First-principles data

At the DFT-PBEsol level, BiTa2Ge2Sb [P4mm] shows a density of states within about 0.4 eV of the Fermi level of 0.301 states/eV per atom.

At the DFT (LDA) level, TaNb3N4 [Cm] shows a density of states within about 0.4 eV of the Fermi level of 0.151 states/eV per atom.

At the DFT-r2SCAN level, an Au substitutional in hcp Cd [P6_3/mmc] (1 out of 36) shows a density of states within about 0.4 eV of the Fermi level of 0.240 states/eV per atom.

At the DFT (LDA) level, a neutral Cu vacancy defect in CuIn2O4 [Fd-3m] (supercell of 28 atoms) (remark: doubtful: the run may have ended in a false, metastable or unconverged electronic or spin state) shows a density of states within about 0.4 eV of the Fermi level of 0.760 states/eV per atom, a net spin moment of the cell of 0.001 μB and a largest spin moment on one atom of 0.001 μB.

According to WC, RhCoPtAl3 [Immm] has a density of states within about 0.4 eV of the Fermi level of 0.368 states/eV per atom.

According to DFT-PBEsol, B2 FeCo [Pm-3m] (remark: doubtful) has a density of states within about 0.4 eV of the Fermi level of 0.669 states/eV per atom and a spin polarisation near the Fermi level of -55.33 %.

According to SCAN, GaAl2NAs2 [Imm2] has a density of states within about 0.4 eV of the Fermi level of 0.025 states/eV per atom.

According to vdW-DF, VMo3N4 [P-3m1] has a density of states within about 0.4 eV of the Fermi level of 0.422 states/eV per atom.

At the DFT-PBE level, neutral antisite Ge on the Pt sublattice in PtPd3Ge4 [Pm] (supercell of 32 atoms) shows a density of states within about 0.4 eV of the Fermi level of 0.344 states/eV per atom.

At the DFT-PBE level, Ga substituting for In in In [I4/mmm] (3.7% Ga) shows a density of states within about 0.4 eV of the Fermi level of 0.462 states/eV per atom.

According to DFT-PBEsol, a neutral Li vacancy defect in layered LiTiO2 [R-3m] (supercell of 28 atoms) has a density of states within about 0.4 eV of the Fermi level of 0.409 states/eV per atom.

According to DFT-PBE, PtAu [P4/mmm] has a density of states within about 0.4 eV of the Fermi level of 0.790 states/eV per atom.

According to GFN1-xTB (tight binding), a Bi-for-Ti substitution (6-fold site) in epsilon-TiO (1 out of 18) has a density of states within about 0.4 eV of the Fermi level of 1.294 states/eV per atom.

At the DFT-r2SCAN level, a neutral Ti vacancy defect (site 1 of 3) in Ti5NbRu6 [I4/mmm] (supercell of 24 atoms) (remark: doubtful) shows a density of states within about 0.4 eV of the Fermi level of 0.323 states/eV per atom.

At the DFT-PBE level, CoPtB [Fmmm] (remark: doubtful: the average over energy may be far from the value at the Fermi level itself, and can even change the other way) shows a density of states within about 0.4 eV of the Fermi level of 0.861 states/eV per atom and a spin polarisation near the Fermi level of -48.79 %.

According to DFT-PBEsol, a neutral Pd vacancy defect in Pt3PdSi4 [Pm] (supercell of 32 atoms) has a density of states within about 0.4 eV of the Fermi level of 0.259 states/eV per atom.

At the DFT-PBEsol level, a P-for-Se substitution in rock-salt YSe [Fm-3m] (P doping level: 12.5%) shows a density of states within about 0.4 eV of the Fermi level of 0.413 states/eV per atom.

At the DFT-PBE level, neutral interstitial Si in LaYSi [I4/mmm] (supercell of 30 atoms) shows a density of states within about 0.4 eV of the Fermi level of 0.930 states/eV per atom.

At the DFT-PBEsol level, SrAgNiAs2 [I-4m2] (biaxially strained by +2% in the (001) plane) shows a density of states within about 0.4 eV of the Fermi level of 0.395 states/eV per atom.

According to rev-vdW-DF2, a S-for-N substitution (site 1 of 8) in WMoN2 [P3m1] (S doping level: 12.5%) has a density of states within about 0.4 eV of the Fermi level of 0.476 states/eV per atom.

According to DFT-PBEsol, ZrTiGe2Si2 [F222] has a density of states within about 0.4 eV of the Fermi level of 0.348 states/eV per atom and an energy of mixing from TiGeSi and ZrGeSi in the F222 structure of 27.85 meV/atom.

At the DFT-PBEsol level, the neutral H interstitial in Ti5MoIr6 [Pm] (supercell of 24 atoms) shows a density of states within about 0.4 eV of the Fermi level of 0.698 states/eV per atom.

At the BLYP level, a Cd-for-Mg substitution in Na4MgAu [I422] (1 out of 4) shows a density of states within about 0.4 eV of the Fermi level of 0.368 states/eV per atom.

According to LAK, PtSn4 [C2/c] has a density of states within about 0.4 eV of the Fermi level of 0.294 states/eV per atom.